| formula | space group | system | method | remark | result |
|---|---|---|---|---|---|
| Ti6CSb2 | Fm-3m, #225 | - | r2SCAN | - | a-axis length 8.345 Å; crystal density 6.204 g/cm^3; ⟨dNN⟩ 2.310 Å; minimum interatomic distance 2.127 Å |
| (010) Sr3Al2Ge2 surface | Immm, #71 | 7.2 Å film | HSE06 | - | calculated VBM–CBM gap 0.00 eV |
| A15 Nb3Si | - | Ru at the Nb position (Ru_{Nb}), 1 in 24 | PBEsol | - | D(E) averaged from about 0.4 eV below to about 0.4 eV above EF 0.944 states/eV per atom |
| KMgCuS2 | P2/c, #13 | - | HSE06 | - | calculated max. energy gap near EF 3.744 eV; calculated highest occupied to lowest unoccupied eigenvalue gap 3.744 eV |
| LaCu2Bi2S2O4 | C2/m | I substituting for S, 1 in 8 | rVV10 | doubtful: it relaxed to a cell whose proportions differ from the given one's by over 8% | energy of substitution -0.60 eV |
| K2MnH6 | Fm-3m | - | r2SCAN | - | a-axis length 8.139 Å |
| Mn3P | - | (001)-cut slab, about 9 Å thick, with V for the outermost Mn | PBEsol+DMFT | - | calculated VBM–CBM gap 0.00 eV |
| Ga4AlAs4Sb | R3m, #160 | neutral Ga vacancy (V_{Ga}) (site 1 of 4), 30-atom cell, from the pure elements | r2SCAN | - | energy of formation 3.20 eV |
| Cs2SbOF5 | I4mm | (100) surface, 9.5 Å film | PBEsol+D3(BJ) | doubtful: it includes the strain energy of another functional's geometry | surface formation energy 0.26 J m-2 |
| InGa3Al2Sb6 | C2, #5 | neutral antisite Ga on the Al sublattice (Ga_{Al}) (site 2 of 2), 36-atom cell | r2SCANh | - | calculated max. energy gap near EF 1.043 eV; calculated highest occupied to lowest unoccupied eigenvalue gap 1.043 eV |
| (100) Ti2Pt3Zn surface | C2/m, #12 | 12.3 Å film | r2SCAN | - | ⟨dNN⟩ 2.612 Å; film thickness (nucleus to nucleus) 10.86 Å; minimum interatomic distance 2.486 Å |
| Ba3Sc2WO9 | P-3m1 | neutral Sc interstitial, 30-atom cell, from the pure elements | HSE06 | doubtful: it includes the strain energy of another functional's geometry | energy of formation 3.43 eV |
| Ta2V2CN3 | P3m1, #156 | - | PET-OMat-S (machine-learned potential) | - | heat of formation -0.62 eV per atom |
| TiMnRuSn | F-43m, #216 | - | r2SCAN | doubtful: it includes the strain energy of another functional's geometry | heat of formation -0.27 eV per atom |
| Ga3Al5As6Sb2 | R3m, #160 | - | PBEsol | - | isotropic shear modulus μ (Hill approximation) 35.43 GPa; modulus of elasticity (Hill average) 89.73 GPa; stiffness matrix element C11 116.1 GPa; stiffness matrix element C12 41.39 GPa; stiffness matrix element C13 33.11 GPa |
| Hf2Ni2Ga | - | (101)-cut slab, about 12 Å thick (on the ordered crystal's own axes), with Pt for the outermost Ni | SG4 | - | WF 3.61 eV |
| KNaCu2Te2 | P-3m1, #164 | Bi at the Te position (Bi_{Te}), 1 in 8 | r2SCAN | doubtful: the moment doesn't fit the electron count, so bands are partly filled on this k-mesh | total spin moment per cell 0.531 μB; largest local magnetic moment (spin contribution) 0.051 μB |
| FePt2 | I41/amd | (101) surface, 7.6 Å film | PBEsol+DMFT | - | calculated VBM–CBM gap 0.00 eV |
| Au2In2BiSb | P-4m2, #115 | - | LDA (VWN) | - | D(E) averaged from about 0.4 eV below to about 0.4 eV above EF 0.405 states/eV per atom |
| (010) MgBe2S3 surface | Cc, #9 | 16.4 Å film | PBEsol+D3(BJ) | - | EA 3.00 eV |
| (100) MnAuO3 surface | P21/m, #11 | 13.3 Å film | r2SCAN+rVV10 | not the ground state | magnetic moment 0.67 μB/atom |
| Fe3CoNi | P4mm, #99 | - | SevenNet-0 (machine-learned potential) | - | isotropic shear modulus μ (Hill approximation) 42.09 GPa; modulus of elasticity (Hill average) 115.6 GPa; stiffness matrix element C11 251.6 GPa; stiffness matrix element C12 55.03 GPa; stiffness matrix element C13 142.0 GPa; stiffness matrix element C33 194.8 GPa |
| YIrPtSi2 | P4/nmm | - | HSE06 | - | D(E) averaged from about 0.2 eV below to about 0.2 eV above EF 0.252 states/eV per atom |
| 4H-cadmium bromide | - | 2D sheet, 4 layers | vdW-DF-cx | - | EA 4.40 eV |